{"compound": "Co2RhPd12", "space_group": "C2/m", "method": "r²SCAN", "spin polarisation near the Fermi level [%]": -39.68, "largest spin moment on one atom [μB]": 2.293}
{"compound": "PtMn", "space_group": "P4/mmm", "system": "Ta_{Mn} defect, 1 out of 16", "method": "AM05", "spin polarisation near the Fermi level [%]": -5.55, "net spin moment of the cell [μB]": 4.056, "largest spin moment on one atom [μB]": 3.488}
{"compound": "MgRuO₄", "system": "(001) film, ~10 Å thick, indexed on the ordered crystal's axes, outermost O replaced by Se", "method": "r²SCAN", "spin polarisation near the Fermi level [%]": 95.00, "largest spin moment on one atom [μB]": 1.571}
{"compound": "Mg₂Ru₂Sn", "system": "(100) film, ~10 Å thick, indexed on the ordered crystal's axes, outermost Mg replaced by Cd", "method": "HISS", "spin polarisation near the Fermi level [%]": -27.99, "largest spin moment on one atom [μB]": 0.684}
{"compound": "PtNi₂Cu₃", "space_group": "R-3m", "system": "(0001) facet, t_film = 12.5 Å", "method": "PBEsol", "remark": "doubtful", "spin polarisation near the Fermi level [%]": -51.81}
{"compound": "Co₂NiCu₃", "space_group": "P3m1", "system": "Fe_{Cu} defect (site 1 of 6), Fe doping level: 16.7%", "method": "vdW-DF-cx", "remark": "doubtful: the cells may be in different spin or electronic states, so their differences needn't come from the stated change", "spin polarisation near the Fermi level [%]": -49.87, "net spin moment of the cell [μB]": 9.334}
{"compound": "ScCr6Ge6", "space_group": "P6/mmm", "system": "(10-11) surface, 7.6 Å film", "method": "BEEF-vdW", "remark": "doubtful", "spin polarisation near the Fermi level [%]": 1.58, "largest spin moment on one atom [μB]": 2.720}
{"compound": "DyAgSn", "space_group": "P6₃mc", "system": "(10-10) facet, t_film = 4.1 Å", "method": "LDA+U", "spin polarisation near the Fermi level [%]": -34.20, "largest spin moment on one atom [μB]": 5.081}
{"compound": "RhNiCuZn", "space_group": "F-43m", "system": "(110) surface, 8.2 Å film", "method": "vdW-DF-cx", "remark": "doubtful: the smearing may have much effect on the result", "spin polarisation near the Fermi level [%]": -16.59, "largest spin moment on one atom [μB]": 0.194}
{"compound": "ScTiPd₆", "space_group": "P4/mmm", "system": "Co_{Pd} defect (next to 8 Pd and 4 Ti), 1 out of 24", "method": "r²SCAN", "spin polarisation near the Fermi level [%]": -17.95, "largest spin moment on one atom [μB]": 2.041}
{"compound": "VSiSb", "space_group": "P4/nmm", "system": "(100) facet, t_film = 3.5 Å", "method": "MVS", "spin polarisation near the Fermi level [%]": 41.22, "largest spin moment on one atom [μB]": 1.850}
{"compound": "Mn₂Au₃Al", "space_group": "P4mm", "system": "(110) facet, t_film = 7.1 Å", "method": "r²SCAN", "remark": "doubtful", "spin polarisation near the Fermi level [%]": -12.04}